Calculated properties

| Formula | System | Theory | Remark | Hf 4f7/2 BE (vs. E_vac of the adsorbate-free surface, one-point calibration to experiment) [eV] |
|---|---|---|---|---|
| surface-hydroxylated m-HfO2(-111) (2.3 OH_t and 2.3 OH_br per nm²) | surface Hf atom (bonded to 7 O; 1.8 Å below the adsorbate-free surface's top heavy atom) beside reacted EtCOOH (split into C3H5O2 (on Hf) and H (on O)), at a coverage of 0.76/nm² | PBEsol ΔSCF on r2SCAN+rVV10 geometries | its lab check passed, but had no case like this; its calibration, in a metal, may not carry over; other products may be lower; less sure for a transition metal in a compound | 21.13 |
| OH- and H-passivated Si(100)-2×1 (one of each per dimer, OH lining one side of the row and H the other) | Hf atom (bonded to 4 O, and to O of the surface) of intact adsorbed Hf(OMe)4, at a coverage of 0.85/nm² | r2SCAN ΔSCF on r2SCAN+rVV10 geometries | its lab check passed, but had no case like this; its calibration, in a metal, may not carry over; less sure for a transition metal in a compound | 20.98 |